{"formula": "β-Si3N4", "sg": "P6_3/m", "case": "Fe interstitial defect (Fe_{i}), charge +2, spin 2, about Ci symmetry, nucleus: N with 3 Si at 1.76 to 1.78 Å and 1 Fe at 2.38 Å, 2.38 Å from the atom with the most spin, mean of 6 alike", "xc": "hybrid DFT (HSE06)", "¹⁴N A-tensor eigenvalue of smallest magnitude [MHz]": 1.64, "¹⁴N A-tensor eigenvalue of intermediate magnitude [MHz]": 1.74, "largest-magnitude principal component of the nitrogen-14 hyperfine interaction [MHz]": 4.07, "part of the ¹⁴N hyperfine constant a_iso due to core-electron spin polarization [MHz]": -0.43}
{"formula": "wurtzite GaN", "case": "complex of Ga-site Al and a missing Ga atom (Al_{Ga}–V_{Ga}), charge -2, spin 1/2, about C1 symmetry, nucleus: N with 4 Ga at 1.95 to 1.97 Å, 2.97 Å from the atom with the most spin", "xc": "hybrid DFT (HSE06)", "¹⁴N A-tensor eigenvalue of smallest magnitude [MHz]": 3.07, "¹⁴N A-tensor eigenvalue of intermediate magnitude [MHz]": 3.07, "largest-magnitude principal component of the nitrogen-14 hyperfine interaction [MHz]": 8.96, "part of the ¹⁴N hyperfine constant a_iso due to core-electron spin polarization [MHz]": -1.82}